According to DFT-r2SCAN, half-Heusler LuNiSb in F-43m has a Voigt–Reuss–Hill shear modulus of 68.89 GPa, a Young's modulus (Voigt–Reuss–Hill average) of 169.8 GPa, a C$_{11}$ of 210.9 GPa, a C$_{12}$ of 53.31 GPa and a C$_{44}$ of 62.97 GPa.

At the r2SCAN+D3(BJ) level, nitronium nitrate (nitrogen pentoxide) in #194 (at 1 GPa) shows a m$_e$* of 7.87 mₑ.

At the HSE06@PBE level, Cd5ZnS3Se3 in P3m1 (-2.25% biaxial strain in the (10-10) plane) shows a calculated smallest valence-to-conduction band gap at the same k-point of 1.515 eV.

At the SCAN+rVV10 level, NbS in P-6m2 (+1.5% uniaxial strain along [1-100], other dimensions held) shows a calculated band gap of 0.00 eV.

At the DFT-PBEsol level, ZnCd$_5$STe$_5$ in #25 shows a m$_e$* of 0.06 mₑ.

At the DFT (LDA) level, PtSn$_2$S$_3$Se$_3$ in #156 shows a m$_e$* of 0.40 mₑ.

According to EAM (force field), PbCu$_3$ in #166 has a cell volume per atom of 15.2 A^3/atom.

At the DFT-r2SCAN level, AlCo$_7$ in #225 (+1.6% (001) biaxial strain, out-of-plane dimension fixed) shows a mean nearest-neighbor separation of 2.524 Å, a minimum first-shell distance around Co of 2.524 Å and a d$_{max}$ from Co to its first coordination shell of 2.544 Å.

At the HSE06+D3 level, SnAl$_2$MgO$_6$ in #164 (at 6 GPa) shows a cell volume per atom of 10.4 A^3/atom.

According to CAM-B3LYP, SiIBr$_2$ in #12 (with the lattice vectors of GeIBr$_2$) has a calculated band gap of 7.28 eV.

According to DFT-HSE06, PdAgCsSe$_2$ in #44 has a calculated band gap of 0.74 eV.

According to DFT-r2SCAN, CuP$_2$CrSe$_6$ in #5 has a maximum local spin moment of 3.130 μB.

According to DFT-HSE06, YKCs$_2$Br$_6$ in #225 has a cell volume per atom of 41.7 A^3/atom.

According to DFT-r2SCAN, AgNi$_4$Se$_8$ in #216 (ε_[111] = +2.4%, uniaxial) has a lattice parameter a of 10.20 Å, a crystallographic density D$_x$ of 6.098 g cm⁻³, a mean nearest-neighbor separation of 2.406 Å, a minimum first-shell distance around Ag of 2.500 Å, a d$_{max}$ from Ag to its first coordination shell of 2.514 Å and a mean ε$_{trans}$ of -0.799 %.

At the DFT-PBEsol level, potassium magnesium phosphate in #14 shows a calculated band gap of 4.68 eV.

At the DFT-PBEsol level, AuV in #123 shows a total magnetic moment per atom of 0.00 μB per atom.

According to WC, SnAuNi$_2$ in #216 has a D(E) averaged from about 0.2 eV below to about 0.2 eV above E$_F$ of 0.608 states/eV per atom and a mean carrier speed at the Fermi energy of 5.922 10⁵ m/s.

According to DFT-PBEsol, Au$_2$BeSiTeSe$_3$ in #1 has a ΔE$_f$ of -0.20 eV per atom.

At the DFT-r2SCAN level, In$_2$NiYb in #63 (ε_[010] = -3%, uniaxial) (remark: doubtful) shows a D(E) averaged from about 0.2 eV below to about 0.2 eV above E$_F$ of 2.180 states/eV per atom and a strain-induced change in total energy of 4.235 meV atom⁻¹.

At the MACE-MPA-0 (machine-learned potential) level, IrGa$_6$TeSe in #189 shows a ΔE$_f$ of -0.19 eV per atom.

According to DFT-PBEsol, Pt$_2$NiCo in #47 (Pmmm site ordering, fraction of unlike pairs = 50%) has a cell volume per atom of 12.9 A^3/atom.

According to DFT-HSE06, Ca$_4$N$_2$HBr in #166 has a calculated band gap of 3.24 eV.

According to DFT (LDA), CdMgTe$_2$ in #123 has a D(E) averaged from about 0.2 eV below to about 0.2 eV above E$_F$ of 0.322 states/eV per atom, a mean carrier speed at the Fermi energy of 4.420 10⁵ m/s, a Voigt–Reuss–Hill shear modulus of 27.26 GPa, a Young's modulus (Voigt–Reuss–Hill average) of 70.67 GPa, a C$_{11}$ of 91.76 GPa and a C$_{12}$ of 47.15 GPa.

According to rVV10, C$_{10}$H$_8$As$_3$O$_6$Nb in #5 has a cell volume per atom of 13.6 A^3/atom.

At the LDA+U level, CrRbS$_2$O$_8$ in #147 shows a maximum local spin moment of 2.871 μB.

According to M06-2X, La3TaS7 in Cmcm (+3% biaxial strain in the (001) plane) has a calculated band gap of 4.38 eV.

At the PET-OMat-S (machine-learned potential) level, Pd$_8$Hf in #139 (ε_[001] = +2%, uniaxial) shows a cell volume per atom of 15.7 A^3/atom.

At the DFT-HSE06 level, GaIn$_2$Mg$_3$Sr$_3$ in #189 shows a cell volume per atom of 29.9 A^3/atom.

According to rev-vdW-DF2, Ba2TlPCl2 in P-6m2 (-0.75% uniaxial strain along [1-100]) has a cell volume per atom of 35.1 A^3/atom.

At the PET-MAD-S 1.6 (machine-learned potential) level, Cu2Si2PBi3 in C2 (remark: without LO-TO splitting) shows a highest phonon wavenumber at q = 0 (without LO–TO splitting) of 432 cm⁻¹.

At the DFT-PBEsol level, NaClF in I4/mmm (-1.6% biaxial strain in the (110) plane) shows a cell volume per atom of 16.7 A^3/atom.

At the PET-OMat-S (machine-learned potential) level, Ir$_2$Cd$_2$RbKCl$_{12}$ in #5 (ε_[100] = -1%, uniaxial) shows a cell volume per atom of 30.0 A^3/atom.